DFT results

## PSG with a 1:8 P:Si atomic ratio (modeled as Si32P4O74), reaction P-O + NH3 → P-NH2 + H-O of one molecule with one P-O bond, reactant complex at one typical site, bond length 1.55 Å, attacked P bound to 4 O, leaving O bound to 1 P and 1 Si with a bond angle of 147°
r2SCAN+rVV10 results
remark: the glass is a bond-switching model
P···O separation of the attacked centre and the leaving atom: 1.55 Å
r(P_attacked–N_molecule): 4.30 Å
interatomic distance between the reacting molecule's N and the migrating H: 1.02 Å
distance of the transferred hydrogen atom from the leaving oxygen atom: 3.56 Å

## amorphous Si28B6P4O75 (BPSG, 3 B : 2 P : 14 Si), reaction P-O + NH3 → P-NH2 + H-O of one molecule with one P-O bond, at one 1.58 Å bond picked for a low transition state and for a low product, with the attacked P bonded to 4 O, and the leaving O to 1 P and 1 Si at an angle of 122° to the bond, with the molecule beside it, before it reacts
r2SCAN+rVV10 results
remark: the glass is a bond-switching model; other bonds change too
P···O separation of the attacked centre and the leaving atom: 1.58 Å
r(P_attacked–N_molecule): 3.75 Å
interatomic distance between the reacting molecule's N and the migrating H: 1.03 Å
distance of the transferred hydrogen atom from the leaving oxygen atom: 3.55 Å